Calculated properties

[HSE06] RuAuZn2 (P4/mmm, tetragonal), neutral Au_Zn center, 32-atom host supercell, chemical potentials taken from the elemental phases (remark: doubtful: it includes the strain energy of another functional's geometry): defect formation energy = 1.63 eV
[PET-OMAD-S+D3(BJ) (machine-learned potential)] In5GaSe4S2 (P3m1, trigonal), neutral V_S center (site 2 of 2), 36-atom host supercell, chemical potentials taken from the elemental phases: defect formation energy = 2.66 eV
[r2SCAN] Sc5Co2Te (Fmmm, orthorhombic), neutral Te_Co center, 32-atom host supercell, chemical potentials taken from the elemental phases: defect formation energy = -1.48 eV
[PET-OMat-S (machine-learned potential)] Mo2GaB (P6_3/mmc, hexagonal), neutral V_Mo center, 32-atom host supercell, chemical potentials taken from the elemental phases: defect formation energy = 2.52 eV
[vdW-DF] Y8GaTe4S3 (R-3m), neutral Y vacancy (3-fold site), 32-atom cell, from the pure elements (remark: doubtful: it includes the strain energy of another functional's geometry): defect formation energy = 0.96 eV
[r2SCAN] LaAgSb2 (P4/nmm, tetragonal), neutral V_Sb center (8-fold site), 32-atom host supercell, chemical potentials taken from the elemental phases: defect formation energy = 1.25 eV
[SevenNet-0+D3(BJ) (machine-learned potential)] NaSrGaF6 (P312, trigonal), neutral V_F center, 27-atom host supercell, chemical potentials taken from the elemental phases: defect formation energy = 5.16 eV
[rev-vdW-DF2] Hf2TaIr (P4/mmm, tetragonal), neutral V_Ir center, 32-atom host supercell, chemical potentials taken from the elemental phases (remark: doubtful: it includes the strain energy of another functional's geometry): defect formation energy = 2.38 eV
[r2SCAN] Ge3Si2C (I-4m2, tetragonal), neutral V_Ge center (next to 4 Si), 54-atom host supercell, chemical potentials taken from the elemental phases: defect formation energy = 1.97 eV
[TM] Ga6Al2NP7 (Cm), neutral Al vacancy (site 2 of 2), 48-atom cell, from the pure elements (remark: doubtful: it includes the strain energy of another functional's geometry): defect formation energy = 4.63 eV
[LDA] SnSi5N8 (Pm, monoclinic), neutral V_Si center (site 2 of 5), 28-atom host supercell, chemical potentials taken from the elemental phases (remark: doubtful: it includes the strain energy of another functional's geometry): defect formation energy = 7.49 eV
[HSE06] Zn2GeSiN4 (Pm, monoclinic), neutral V_Zn center (3-fold site), 32-atom host supercell, chemical potentials taken from the elemental phases (remark: doubtful: it includes the strain energy of another functional's geometry): defect formation energy = 5.40 eV
[PBEsol] Pd3Bi2S2 (I2_13, cubic), neutral V_Bi center, 28-atom host supercell, chemical potentials taken from the elemental phases: defect formation energy = 1.22 eV
[SevenNet-0 (machine-learned potential)] Sr4Sb3 (I-43d), neutral Sb-on-Sr antisite, 28-atom cell, Sr-rich: defect formation energy = 4.11 eV
[MACE-MPA-0 (machine-learned potential)] Rh5NiS8 (I-4m2, tetragonal), neutral V_Rh center (4-fold site), 28-atom host supercell, chemical potentials taken from the elemental phases: defect formation energy = 0.66 eV
[r2SCAN] YScGa2N4 (P2/m, monoclinic), neutral N_Sc center, 32-atom host supercell, chemical potentials taken from the elemental phases: defect formation energy = 7.24 eV
[PBEsol] YIrSi (Pnma, orthorhombic), neutral Ir_Y center, 24-atom host supercell, chemical potentials taken from the elemental phases: defect formation energy = 2.15 eV
[rVV10] Hf2TiTe6 (R-3), neutral Te-on-Ti antisite, 36-atom cell, from the pure elements: defect formation energy = 2.73 eV
[PET-OMat-S (machine-learned potential)] Mg4IrRh3 (R-3m, rhombohedral), neutral V_Ir center, 32-atom host supercell, chemical potentials taken from the elemental phases: defect formation energy = 0.38 eV
[HSE06] La3Ag5Zn6 (C2/m, monoclinic), neutral C_i center, 28-atom host supercell, chemical potentials taken from the elemental phases (remark: doubtful: it includes the strain energy of another functional's geometry): defect formation energy = 2.25 eV
[HSE06] GaAlS3, neutral V_S center (next to 2 Al and 1 Ga) in a sheet, 20-atom host supercell, chemical potentials taken from the elemental phases: defect formation energy = 2.68 eV
[vdW-DF2] YSc2Cu (Cmcm), neutral Sc vacancy, 32-atom cell, from the pure elements (remark: doubtful: it includes the strain energy of another functional's geometry): defect formation energy = 1.36 eV
[MACE-MPA-0 (machine-learned potential)] Hf3Ta4NbC8 (Cm, monoclinic), neutral V_Hf center (site 3 of 3), 48-atom host supercell, chemical potentials taken from the elemental phases: defect formation energy = 5.89 eV
[PET-OMat-S (machine-learned potential)] Hf6MoAl (C2/m, monoclinic), neutral Al_Hf center (12-fold site), 32-atom host supercell, chemical potentials taken from the elemental phases: defect formation energy = -0.81 eV